Computed values

We ran PBEsol on HSE06 geometries on Pt on Ti's site in tetragonal SrTiO3 (space group I4/mcm) (charge +1, spin 1/2, about C1 symmetry, nucleus: O with 2 Ti at 1.88 to 2.04 Å and 2 Sr at 2.66 to 2.68 Å, 4.24 Å from the atom with the most spin) (remark: some of the distortion may be the host's own) and found that its a_iso(¹⁷O) is -1.71 MHz, its ¹⁷O anisotropic HFCC A_aniso (A∥ = A_iso + 2A_aniso) is -4.61 MHz, its ¹⁷O quadrupolar coupling constant CQ is -0.79 MHz and its N↑ − N↓ in the atom's Voronoi cell is 0.030 electrons.
We ran r2SCAN on HSE06 geometries on a Mg–Mg defect pair (MgAl–MgAl) in α-Al₂O₃ (space group R3̄c) (charge 0, spin 1, about Ci symmetry, nucleus: O with 3 Al at 1.85 to 1.93 Å and 1 Mg at 2.04 Å, 2.55 Å from the atom with the most spin, mean of 2 alike) (remark: in a test radical the isotropic part was over 25% off the all-electron value) and found that its a_iso(¹⁷O) is -4.11 MHz and its ¹⁷O anisotropic HFCC A_aniso (A∥ = A_iso + 2A_aniso) is -4.92 MHz.
When an Al–Al defect pair (AlHf–AlHf) in HfZrO₄ (space group Pc) (polar orthorhombic phase, Hf and Zr in alternate (001) planes, charge -1, spin 1/2, about C1 symmetry, nucleus: O with 1 Al at 2.03 Å, 1 Hf at 2.05 Å, 1 Zr at 2.18 Å and 1 O at 2.24 Å, 2.24 Å from the atom with the most spin) is calculated with r2SCAN on HSE06 geometries (remark: this charge is never the stable one; in a test radical the isotropic part was over 25% off the all-electron value), the a_iso(¹⁷O) is -72.7 MHz and the ¹⁷O anisotropic HFCC A_aniso (A∥ = A_iso + 2A_aniso) is -41.4 MHz.
When a Lu–Lu defect pair (LuHf–LuHf) in monoclinic HfO₂ (space group P2₁/c) (charge -1, spin 1/2, about C1 symmetry, nucleus: O with 1 Hf at 2.10 Å and 2 Lu at 2.23 to 2.30 Å, with the most spin) is calculated with DD-PBE0 on HSE06 geometries (remark: this charge is never the stable one), the a_iso(¹⁷O) is -40.1 MHz, the ¹⁷O anisotropic HFCC A_aniso (A∥ = A_iso + 2A_aniso) is -120 MHz, the ¹⁷O quadrupolar coupling constant CQ is -14.8 MHz and the N↑ − N↓ in the atom's Voronoi cell is 0.813 electrons.